Task: estimate the revTPSS result for orthorhombic NbRuIrCu (Pmmm, orthorhombic).
Answer: average DOS within approximately ±0.2 eV of the Fermi level 0.914 states/eV per atom and average Fermi velocity 2.865 10⁵ m/s

Task: estimate the r2SCAN result for rhombohedral Sc4Co3 (R-3m, rhombohedral).
Answer: elastic tensor component C33 125.5 GPa, elastic tensor component C44 59.36 GPa, isotropic Poisson ratio (VRH) 0.325, longitudinal wave velocity of the polycrystalline aggregate 5.494 km s⁻¹, S-wave velocity of the polycrystalline material 2.797 km s⁻¹ and θD^el 364.9 K